First-principles data

compound & symmetry & system & method & remark & result \\
\hline
reaction Co(CO)3(NO)* → Co(CO)2(NO)* + CO* on Si-terminated CoSi2(111) precovered with 5.4 CH3 per nm² & - & in-plane cell area 1.12 nm² & RPBE//rev-vdW-DF2 & the surface itself rearranges; any barrier to entering the layer is left out & TS energy vs. gas-phase reactant 1.55 eV \\
zinc-blende GaAs & F-43m & interstitial Au, charge +1 & r²SCAN & such values missed their lab check, which had only other elements; one k-point can split like atoms by about 0.3 eV & initial-state Ga 2p BE shift vs. the perfect crystal (avg. of 2 atoms, 2.5 Å from defect center) 0.47 eV; initial-state Ga 2p core-level binding energy shift relative to the pristine crystal for an atom 2.6 Å from the defect center 0.45 eV; initial-state Ga 2p core-level binding energy shift relative to the pristine crystal for an atom 3.6 Å from the defect center 0.34 eV; initial-state Ga 2p BE shift vs. the perfect crystal (avg. of 3 atoms, 3.7 Å from defect center) 0.19 eV \\
monoclinic zirconium(IV) oxide & - & zirconium-site vanadium, μ_tot(q = +2) = 1 μB, μ_tot(q = +1) = 0 μB & DD-r²SCAN + one-dimensional multiphonon theory with HSE06 coupling & the same atoms are lower as another defect; the host also self-traps holes; from an extrapolated curve; such values missed their lab check badly, and real capture can be far faster & hole capture cross-section σp at 300 K via direct multiphonon emission, defect charge q = +1 before capture 7.3e-18 cm² \\
wurtzite Zn0.67Mg0.33O:Al with 12.5% cation-site substitution and 6.25% of cation sites vacant for charge compensation & - & zero pressure, single Zn23Mg16Al6O48 SQS realization, uniform (no nucleation or domain walls) switching through the layered hexagonal structure & r²SCAN+rVV10 & - & Ps = ΔP/2 along the c axis 80.2 μC/cm2; mean anion displacement relative to the cations 1.130 Å; path-averaged effective charge of an anion -2.02 e \\
monoclinic hafnium(IV) oxide & - & Lu(Hf)-Sn(Hf) associate, charge 0, spin 1/2, about C1 symmetry, nucleus: O with 3 Hf at 2.04 to 2.13 Å, 2.79 Å from the atom with the most spin & r²SCAN on HSE06 geometries & - & ¹⁷O NQCC 0.60 MHz; net spin within the atom's Voronoi cell 0.026 electrons \\
amorphous ternary oxide containing indium and zinc in a mole ratio of 1 to 2 & - & O atom (neighbours Zn at 1.91 Å (which has 4 O), Zn at 1.98 Å (5 O), In at 2.06 Å (3 O); 1.89 Å from the defect) at an O vacancy with one H 4.2 Å away (charge -1; as H on metal; the missing O was bonded to 2 In and 2 Zn; the metals nearest to the vacant site are In at 1.6 Å, Zn at 2.0 Å, Zn at 2.5 Å, In at 3.1 Å and Zn at 3.3 Å) & HSE06 on r²SCAN geometries & such values missed their lab check; a learned potential made the glass; it may ionize in a larger cell; metals trap two of the electrons, and in HSE06 such forms are almost never as stable as charge +1 & ¹⁷O quadrupolar coupling constant C_Q 4.98 MHz; ηQ 0.48 \\
NH2 on Cp-precovered Ir(111) (1.2 Cp/nm²) & - & in-plane cell area 1.61 nm² & rev-vdW-DF2 & this method missed its lab check on clean surfaces & ΔE_form (ref. NH3(g) and H2(g)) -0.32 eV \\
amorphous ternary oxide containing gallium and zinc in a mole ratio of 5 to 1 & - & O atom (neighbours Ga at 1.80 Å (which has 4 O), Ga at 1.81 Å (4 O); 3.35 Å from the defect) at an O vacancy (charge 0; the missing O was bonded to 3 Ga; nearest metals Ga at 1.5 Å, Ga at 1.7 Å, Ga at 2.4 Å, Ga at 3.1 Å and Ga at 3.4 Å), 1 eV broadening, energies calibrated against the measured ZnO peak & r²SCAN with a full core hole & not checked against measurements; a learned potential made the glass & O K-edge absorption intensity at the top of peak 1 of 4 (as a cross section) 0.87 Mb; O K-edge XAS intensity at the top of peak 2 of 4 (as a cross section) 1.05 Mb; absolute height of the 3rd of 4 oxygen K-edge absorption peaks 0.81 Mb; σ_peak (O K-edge, peak 4 of 4) 0.33 Mb \\
reaction SiHCl3* → SiHCl2* + Cl* on Si-terminated PtSi(011) (axes b < a < c) precovered with 5.1 F per nm² & - & in-plane cell area 1.58 nm² & r²SCAN+rVV10//rev-vdW-DF2 & not checked against measurements; the surface itself rearranges; the layer rearranges into a higher form than its reference, and a lower one may exist & reaction energy with each species adsorbed separately 0.08 eV \\
vapor-phase As(NCO)3 splitting into neutral As(NCO)2 and NCO fragments & - & - & CCSD(T)//ωB97X-D3(BJ) & not checked against measurements & dissociation energy at 0 K 3.34 eV \\
bare hexagonal La2O3(0001) & - & band of the antisymmetric C-H stretch of CH3 bonded to Si (the higher in wavenumber of 2 such; one mode per cell) at the reacting site after the step SiMe3(NMe2) → SiMe3* + NMe2*, 1.2 nm² cell & r²SCAN+rVV10 & not checked against measurements; the product may have lower forms & infrared band strength per cell for out-of-plane polarisation 0.0 km/mol \\
elementary step Al(C2H5)3* → Al(C2H5)2* + C2H5* over Al/Ni-terminated NiAl(110) at an iPr-dad precoverage of 1.2 per nm² & - & 1.64 nm² cell, iPr-dad: 1,4-diisopropyl-1,4-diazabutadiene & harmonic transition-state theory on rev-vdW-DF2 & this method missed its lab check on clean surfaces' barriers; no saddle, and the path may rise further; may be too fast, as any rise to the separated fragments isn't counted & log10 of the rate constant of the forward reaction in s⁻¹ at 200 °C 12.2; log10 of the rate constant of the forward reaction in s⁻¹ at 300 °C 12.4; log10 of the rate constant of the forward reaction in s⁻¹ at 400 °C 12.6; log10 of the reactive sticking coefficient at 300 °C, neglecting site blocking by the layer 0.0 \\
aqueous Si-N bond cleavage of SiF2-NH in the SiF2NH(SiH2NH)3 ring (silicon nitride cluster model) by water & - & associative pathway in pure water, 3 extra explicit H2O & LC-ωPBE-D3(BJ)/SMD//B3LYP-D4 & this method missed its lab check & Int3 adduct free energy vs. free reactants (25 °C) 1.0 kJ mol⁻¹; G_rel of the 4th TS (Si–N bond-breaking step, 25 °C, separated reactants as reference) 18.3 kJ mol⁻¹; Gibbs free energy of the product complex relative to the separated reactants at 25 °C -25.0 kJ mol⁻¹ \\
amorphous oxide with a metal composition of In:Ga:Zn = 4:1:1 & - & In atom (bonded to 6 O; 3.70 Å from the defect) at interstitial H (charge -1; as H on metal; nearest metals Zn at 1.6 Å, In at 1.9 Å, Ga at 2.8 Å, In at 2.9 Å and Ga at 3.0 Å) & LAK on r²SCAN geometries & such values missed their lab check, which had only other elements; a learned potential made the glass; usually not the lowest form at this charge; includes a lasting rearrangement of the glass; the sign means little, as η is near 1 & ¹¹⁵In NMR quadrupolar coupling parameter C_Q -106 MHz \\
near-interface V_Ga at HfO2/GaN(0001) & - & GaN/HfO2, Ga-polar (0001) GaN at interface 1, 3.5 Å into GaN, 4×N coordination, EF at VBM of GaN, against α-Ga & r²SCAN & one site in one model; a lower electronic state wasn't relaxed; includes a wider rearrangement of the stack; not checked against measurements & defect formation energy in charge state +1 6.28 eV \\
amorphous SiO2 with 2.1 OSiMe3 and 2.1 OH per nm² & - & one impact of a neutral 25 eV Ar atom, incident along the normal, on a line that passes 1.65 Å from H 1.5 Å above the top and 0.92 Å from O 1.2 Å below the top, slab at 0 K & r²SCAN & not checked against measurements; one trajectory, not a mean; a learned potential made the glass & irreversible energy change: relaxed slab with the Ar and all ejecta at rest, over the untouched slab and the free projectile 3.16 eV \\